DFT results

| Crystal | Symmetry | System | Theory | Remark | Result |
|---|---|---|---|---|---|
| CsCaWReO₈ | P3m1, #156 | - | DFT-r2SCAN | - | shear modulus 10 GPa; E-modulus 27 GPa |
| IrSbS₃ | Pnma, #62 | temperature: 600, bands: hse06, carriers: electrons, doping: 19 | AMSET without the carriers' screening of phonons (r²SCAN's bands fitted to HSE06's, with spin-orbit coupling) | - | electron mobility at 600 K (AMSET) 14 cm2/V·s; electron drift mobility along the second-best axis at T = 600 K from AMSET 17 cm2/V·s; POP share of the total electron scattering rate at 600 K (pure crystal) 94 %; intrinsic electron–polar-phonon scattering rate at 600 K 142.4 per ps; electron drift mobility μ computed using AMSET at a carrier density of 10¹⁹ cm⁻³ and 600 K 13 cm2/V·s; AMSET n-type conductivity at 600 K for n = 10¹⁹ cm⁻³ 21 S/cm |
| ordered TcSe₁.₅S₀.₅ | P-1, #2 | - | G₀W₀@r²SCAN | - | onset of fast impact ionization (II) by conduction electrons in one-shot GW 3 eV; hole energy at the onset of rapid impact ionization from G₀W₀ 3.2 eV; G_0W_0 lifetime τe at E − E_CBM = 15 eV 0.55 fs; theoretical G₀W₀ QP energy gap taken as input to the ionization rates 1.37 eV |
| Sc₃Se₄ | C2/m, #12 | - | DFT-r2SCAN | - | average volume per atom 22.9 Å³ per atom |
| Ag₂Zn₂Fe(PO₄)₃ | P2₁, #4 | - | r²SCAN+U | - | bulk modulus 55 GPa |
| ScSbS₃(201) slab | Pnma, #62 | - | DFT-r2SCAN | - | E_surf 0.45 J/m2 |
| Mg₂AgB₂ | R-3m, #166 | - | r²SCAN+rVV10 | - | ΔHf -0.13 eV per atom |
| KZn₂Bi₂ | I4/mmm, #139 | - | r²SCAN+rVV10 | - | intraband plasma frequency for a-axis polarisation 5.41 eV; b-axis plasma energy ħω_p 5.41 eV; ωp,c 0.81 eV; maximum plasma frequency over all directions 5.41 eV |
| Sr₃Bi₂O | Pbam, #55 | temperature: 300, bands: hse06, doping: 20 | Boltzmann transport at a constant relaxation time (r²SCAN's bands fitted to HSE06's, with spin-orbit coupling) | - | Seebeck coefficient at 300 K and an electron concentration of 10²⁰ cm⁻³ in the constant relaxation time approximation -171 μV K⁻¹; inertial (conductivity) effective mass at 300 K with 10²⁰ electrons/cm³ 0.49 m0; n-type Nv*K* at 300 K and a carrier density of 10²⁰ cm⁻³ 6.1; power factor S²σ at optimal electron doping at 300 K for a relaxation time of 10 fs 17.1 μW/(cm K²); n-type PF_max (best axis, 300 K, τ = 10 fs) 37.4 μW/(cm K²); best-to-worst-axis S²σ ratio at 300 K, at the electron concentration that maximises the best-axis S²σ 9.1 |
| CaV₂O₆ (calcium metavanadate) | C2/m, #12 | - | DFT-r2SCAN | with a line 100% as strong at 164 cm⁻¹ | dominant Raman peak position (120–400 cm⁻¹ window) 259 cm-1 |
| AgCdInSiP₂S₂ | P-42₁m, #113 | - | DFT-r2SCAN | - | net magnetic moment μ 0.00 μ_B/atom |
| W₃Se₂S₄ | P-3m1, #164 | - | r²SCAN+D4 | - | net magnetic moment μ 0.00 μ_B/atom |
| GaHfNbO₆ | Pc, #7 | - | r²SCAN with the gap of HSE06, with independent particles | - | Im(ñ) of the film at 193 nm 0.96; thin-film refractive index (n) at λ = 193 nm 2.59 |
| ordered Mg₀.₂₅Zn₀.₇₅Ag | Im-3m, #229 | - | DFT-r2SCAN | - | ρ_calc 8.45 g/cc; decomposition energy ΔEd (compound minus competing phases) 22 meV atom⁻¹; DOS at the Fermi level 0.25 per eV per atom |
| Sn₃TeS₅ | P31m, #157 | - | r²SCAN+rVV10 with the gap of HSE06, with independent particles | - | Im(ñ) of the film at 193 nm 2.46; thin-film refractive index (n) at λ = 193 nm 2.47 |
| LaFe₆Ni₂TlSb₂₄ | R-3, #148 | - | DFT-r2SCAN | - | average volume per atom 22.5 Å³ per atom |
| ScRu₂Ga | Fm-3m, #225 | - | DFT-r2SCAN | - | ρ_calc 8.89 g/cc; cohesive energy per atom 5.32 eV per atom; DOS at the Fermi level 1.128 per eV per atom |
| CaLaInO2 | I4mm | - | DFT-r2SCAN | - | optical transmission window width above the lowest-energy plasmon 0.17 eV; width of the hyperbolic energy window 1.10 eV; chroma C* 47; lightness index L* 62; a* value 42; colour coordinate b* 19 |
| KH (potassium hydride) | P6₃/mmc, #194 | - | DFT-r2SCAN | - | shear modulus 10 GPa; E-modulus 25 GPa |
| Cu(BF₄)F | Pnma, #62 | - | r²SCAN+U+rVV10 | - | ΔHf -2.55 eV per atom |
| MgTi₄S₇ | P-3m1, #164 | - | r²SCAN+rVV10 | - | shear modulus 33 GPa; E-modulus 80 GPa |
| TaON | Pbca | gap: HSE06 | r²SCAN with the gap of HSE06, with independent particles | - | absorber thickness for OD = 3 at λ = 193 nm 56 nm; thin-film refractive index (n) at λ = 193 nm 2.04; Im(ñ) of the film at 193 nm 1.88 |
| LiNbO3-type ZnSnO3 | R3c | temperature: 300, bands: hse06, carriers: electrons, doping: 19 | AMSET (r²SCAN's bands fitted to HSE06's, with spin-orbit coupling) | - | AMSET thermopower at n = 10¹⁹ cm⁻³ and T = 300 K -107 μV K⁻¹; maximum n-type power factor at 300 K (AMSET) 3.2 μW/(cm K²); n-type PF_max at 300 K (AMSET, best axis) 3.3 μW/(cm K²); ratio of the maximum n-type power factor along the best axis to the worst-axis power factor at the same carrier concentration (AMSET, 300 K) 1.0; peak n-type ZT at 300 K with an assumed lattice thermal conductivity 0.08 |
| Bi₂OI₄(210) slab | P-1, #2 | - | r²SCAN+rVV10 | - | E_surf 0.16 J/m2 |